DFT results

| Compound | System | Functional | Remark | Result |
|---|---|---|---|---|
| low-cristobalite SiO2(101) (single-silanol coverage: 4.9 nm⁻²) | band of the antisymmetric Si-O stretch of O bonded to two Si (one mode per cell) at the reacting site before the step Si-O-H* + HfCl4 → Si-O-HfCl3* + HCl (earlier: SiCl4 binds at O-H and loses Cl as HCl, then H2O replaces the grafted group's Cl with OH, releasing HCl (three times)), 1.6 nm² cell | r2SCAN+rVV10 | not checked against measurements | infrared band strength per cell for out-of-plane polarisation 320 km/mol |
| otherwise hydrogen-covered silicon (110) face | band of the Si-H stretch of SiH bonded to three Si (2 modes per cell) beside the reacting site before the step Si2H6(g) → SiH3* + SiH3* (at two bonded surface atoms (bare Ge and bare Ge)), 1.3 nm² cell | PBEsol | not checked against measurements; rough, from few k-points | total in-plane IR intensity per cell (both components added) 160 km/mol |
| hydroxylated α-Al2O3(1-102), with 4.1 terminal OH and 4.1 bridging OH per nm² | band of the O-H stretch of OH bonded to Al (4 modes per cell) at the reacting site before the step O-H* + HfCl4 → O-HfCl3* + HCl, 1.2 nm² cell | r2SCAN+rVV10 | not checked against measurements | infrared band strength per cell for out-of-plane polarisation 65 km/mol |
| amorphous Si3N4 with 4.3 NH2 and 4.3 NH per nm² | band of the antisymmetric N-H stretch of NH2 bonded to Si (the lower in wavenumber of 2 such; one mode per cell) at the reacting site before the step N-H* + Hf(NMe2)4 → N-Hf(NMe2)3* + HNMe2, 1.2 nm² cell | PBEsol | not checked against measurements; one small patch, and a learned potential made the glass | infrared band strength per cell for out-of-plane polarisation 2.8 km/mol |
| bare (0001)-oriented Ru | band of the torsion of CH3 bonded to three Ru (2 modes per cell) at the reacting site before the step AlMe2* → AlMe* + Me* (earlier: AlMe3 monomer dissociates at its bond to Me), 1.0 nm² cell | r2SCAN+rVV10 | not checked against measurements; one Me had left the Al atom beforehand, which the equation doesn't show; other bonds also changed, which the equation doesn't show | infrared band strength per cell for out-of-plane polarisation 0.0 km/mol |
| bare (110)-oriented Mo | band of the symmetric C-H stretch of CH3 bonded to three Mo (one mode per cell) at the reacting site after the step OMe* → O* + CH3* (earlier: OMe is adsorbed alone), 1.1 nm² cell | rev-vdW-DF2 | not checked against measurements; the product may have lower forms | infrared band strength per cell for out-of-plane polarisation 0.2 km/mol |
| OH-terminated amorphous InGaZnO4 (6.9 OH nm⁻²) | band of the torsion of OH bonded to Ga (one mode per cell) at the reacting site before the step O-H* + AlMe3 → O-AlMe2* + CH4, 1.2 nm² cell | PBEsol | not checked against measurements; one small patch, and a learned potential made the glass | infrared band strength per cell for out-of-plane polarisation 0.2 km/mol |